Computed values

Cu2HPSe4 (space group P1) by PBEsol => direction-averaged hole mass m_h (harmonic mean) 0.204 m_e
BaMoO4 (space group I41/amd) by r2SCAN (remark: doubtful) => direction-averaged hole mass m_h (harmonic mean) 2.715 m_e
Li3SbO4 (space group I4/mmm) by vdW-DF2 => direction-averaged hole mass m_h (harmonic mean) 1.488 m_e, arithmetic mean of the Voigt and Reuss shear moduli 64.20 GPa, isotropic Young's modulus in the Voigt–Reuss–Hill (VRH) scheme 150.2 GPa, C11 194.8 GPa, C12 60.48 GPa
Lu2OS2 (space group P21/c), under an applied pressure of 7.5 GPa by r2SCAN => direction-averaged hole mass m_h (harmonic mean) 0.715 m_e
Na5H4F (space group R-3m), (0001)-plane biaxial strain: -0.5% by r2SCAN => direction-averaged hole mass m_h (harmonic mean) 2.294 m_e, E_strain 0.128 meV/atom, avg. in-plane stress (+ = tension) -0.350 GPa
RbBrCl2 (space group R-3m), (0001) biaxial strain, ε_∥ = +2%, ε_⊥ = 0 by r2SCAN (remark: doubtful) => direction-averaged hole mass m_h (harmonic mean) 2.163 m_e
Pb3Cd2S5 (space group I4/mmm), (100)-plane biaxial strain: -0.75% by r2SCAN+rVV10 => direction-averaged hole mass m_h (harmonic mean) 0.240 m_e, E_strain 1.005 meV/atom, avg. in-plane stress (+ = tension) -0.901 GPa
LiAuH2 (space group R-3m) by rVV10 => direction-averaged hole mass m_h (harmonic mean) 0.113 m_e
C6H11NO2 (space group Pna21), at 6 GPa by r2SCAN (remark: doubtful) => direction-averaged hole mass m_h (harmonic mean) 1.634 m_e
Cd3HgS4 (space group Amm2) by PBEsol => direction-averaged hole mass m_h (harmonic mean) 0.225 m_e, median of the energy distribution of optical transitions 4.770 eV
Li2SnGeSe4 (space group Cm) by PBEsol (remark: doubtful) => direction-averaged hole mass m_h (harmonic mean) 0.441 m_e
C6H2Br2N2O (space group P212121), at 1 GPa by rev-vdW-DF2 => direction-averaged hole mass m_h (harmonic mean) 6.241 m_e
Cs2NbO3F (space group I4mm) by vdW-DF2 => direction-averaged hole mass m_h (harmonic mean) 1.861 m_e
Ca5Te4Se (space group C2/m) by r2SCAN => direction-averaged hole mass m_h (harmonic mean) 0.382 m_e
CdS (space group R3m), under uniaxial strain of -3% in the [1-100] direction by r2SCAN => direction-averaged hole mass m_h (harmonic mean) 0.416 m_e, E_strain 3.555 meV/atom, uniaxial normal stress (compression negative) -1.353 GPa; vs experimental value: unstrained CdS (P63mc): hole mass = 0.8 m_e (300 K)
Y2ScInO6 (space group R-3) by LDA+U (remark: doubtful) => direction-averaged hole mass m_h (harmonic mean) 1.496 m_e